DFT results

r2SCAN0 run on H3O6RbSe2 (P212121) finished: calculated band gap = 6.77 eV [observed: optical gap 4.84 eV (single crystal, 293 K, optical absorption edge)]